Calculated properties

DFT-r2SCAN run on orthorhombic NbTaHf2Ge2(001) in Immm, #71, film thickness 7.3 Å finished: DOS near E_F (about ±0.2 eV) = 0.547 states/eV per atom
DFT-HSE06 run on InAu2Ni, (100) surface slab, film thickness ca. 8 Å, Miller indices {110} in the underlying tetragonal lattice, Sn substitution at the outermost In positions (remark: doubtful) finished: DOS near E_F (about ±0.2 eV) = 0.289 states/eV per atom
DFT-PBEsol run on Rh2NbCa, (110) surface slab, slab thickness of about 9 Å, surface indexed in the ordered cell finished: DOS near E_F (about ±0.2 eV) = 0.825 states/eV per atom
vdW-DF2 run on AgCu9 in P4/mmm finished: DOS near E_F (about ±0.2 eV) = 0.289 states/eV per atom
DFT-HSE06 run on rhombohedral Ag3Mg4Ge(11-20) in R-3m, #166, film thickness 11.6 Å finished: DOS near E_F (about ±0.2 eV) = 0.301 states/eV per atom
r2SCAN+SOC run on cubic GaSc3(311) in Pm-3m, #221, film thickness 7.8 Å finished: DOS near E_F (about ±0.2 eV) = 1.394 states/eV per atom
DFT-PBEsol run on tetragonal NiFe2W in I-4m2, #119 finished: DOS near E_F (about ±0.2 eV) = 0.810 states/eV per atom, mean Fermi speed = 3.101 10⁵ m/s, spin polarization near E_F = -12.37 %, Hill-averaged shear modulus G_H = 119.1 GPa, E_Hill = 310.4 GPa, c11 = 341.7 GPa
DFT-HSE06 run on tetragonal Al2MnTi(110) in P4/mmm, #123, film thickness 3.9 Å finished: DOS near E_F (about ±0.2 eV) = 0.277 states/eV per atom, spin polarization near E_F = -30.56 %, largest local magnetic moment (spin contribution) = 4.201 μ_B
DFT-r2SCAN run on rocksalt yttrium monoantimonide finished: DOS near E_F (about ±0.2 eV) = 0.111 states/eV per atom
r2SCAN+D3(BJ) run on trigonal Nb2CSe2 in P-3m1, #164, nanosheet, 1L nanosheet finished: DOS near E_F (about ±0.2 eV) = 0.184 states/eV per atom
DFT (LDA) run on trigonal Ge3Si2C in P3m1, #156 finished: DOS near E_F (about ±0.2 eV) = 0.134 states/eV per atom
DFT-r2SCAN run on ScHfP2 in R-3m, (10-10) surface, 5.3 Å film finished: DOS near E_F (about ±0.2 eV) = 0.685 states/eV per atom
DFT-HSE06 run on IrRh2Pt in P4/mmm finished: DOS near E_F (about ±0.2 eV) = 0.804 states/eV per atom, mean Fermi speed = 6.017 10⁵ m/s
r2SCAN+D3(BJ) run on HfTaS2Se2 in Cm, sheet, 1 layer finished: DOS near E_F (about ±0.2 eV) = 0.380 states/eV per atom
DFT-PBEsol run on ScCoGe in P-62m, (10-10) surface, 22.0 Å film finished: DOS near E_F (about ±0.2 eV) = 0.719 states/eV per atom
DFT-HSE06 run on rhombohedral GaNiPdBa(11-20) in R3m, #160, film thickness 8.6 Å finished: DOS near E_F (about ±0.2 eV) = 0.448 states/eV per atom
r2SCAN+SOC run on trigonal Zn6RuCa2 in P-3m1, #164 finished: DOS near E_F (about ±0.2 eV) = 0.395 states/eV per atom
r2SCAN+rVV10 run on LaRhNiSnSb in P4/nmm (remark: doubtful) finished: DOS near E_F (about ±0.2 eV) = 0.619 states/eV per atom
DFT-r2SCAN run on tetragonal InRh2Hf2 in P4/mbm, #127 (remark: doubtful) finished: DOS near E_F (about ±0.2 eV) = 0.576 states/eV per atom
r2SCAN+rVV10 run on orthorhombic Al4YMg in Immm, #71 finished: DOS near E_F (about ±0.2 eV) = 0.340 states/eV per atom
HSEsol run on Pd6Sb2P in P-62m, (10-10) surface, 6.0 Å film finished: DOS near E_F (about ±0.2 eV) = 0.223 states/eV per atom
v2-sregTM run on tetragonal AlPd2Y3(101) in P4/mmm, #123, film thickness 9.9 Å finished: DOS near E_F (about ±0.2 eV) = 0.528 states/eV per atom
DFT-HSE06 run on Sr2Zn3 in Cmce, (110) surface, 7.4 Å film finished: DOS near E_F (about ±0.2 eV) = 0.445 states/eV per atom
OFR2 run on tetragonal Ru2PrP2 in I4/mmm, #139 finished: DOS near E_F (about ±0.2 eV) = 0.694 states/eV per atom, spin polarization near E_F = 39.19 %, largest local magnetic moment (spin contribution) = 1.906 μ_B
DFT-r2SCAN run on tetragonal Y2SiS(110) in I41/amd, #141, film thickness 9.9 Å finished: DOS near E_F (about ±0.2 eV) = 0.422 states/eV per atom
vdW-DF2 run on Fe5Co in P-3m1, (11-20) surface, 5.9 Å film finished: DOS near E_F (about ±0.2 eV) = 1.142 states/eV per atom, spin polarization near E_F = -20.01 %, largest local magnetic moment (spin contribution) = 2.560 μ_B
HSE06+D3(BJ) run on monoclinic ReMo2S5Te in Cm, #8, nanosheet, 1L nanosheet finished: DOS near E_F (about ±0.2 eV) = 0.246 states/eV per atom
r2SCAN+SOC run on rhombohedral Bi6AuPd3Sb2(0001) in R-3, #148, film thickness 7.9 Å (remark: doubtful: the cells may differ in a second way, such as a distortion that only some of them made, so their differences needn't come from the stated change) finished: DOS near E_F (about ±0.2 eV) = 0.518 states/eV per atom
OFR2 run on cubic FeMn2As in F-43m, #216 (remark: doubtful) finished: DOS near E_F (about ±0.2 eV) = 0.658 states/eV per atom, mean Fermi speed = 1.891 10⁵ m/s, spin polarization near E_F = 98.78 %, largest local magnetic moment (spin contribution) = 2.686 μ_B
DFT-HSE06 run on tetragonal GaNiV(110) in I4mm, #107, film thickness 11.3 Å finished: DOS near E_F (about ±0.2 eV) = 0.594 states/eV per atom
WC run on LaCoAl in C2/m, (010) surface, 4.4 Å film finished: DOS near E_F (about ±0.2 eV) = 0.740 states/eV per atom
r2SCAN+rVV10 run on IrCo2Ni in P-6m2, (11-20) surface, 7.8 Å film finished: DOS near E_F (about ±0.2 eV) = 0.912 states/eV per atom, spin polarization near E_F = -62.85 %, largest local magnetic moment (spin contribution) = 2.196 μ_B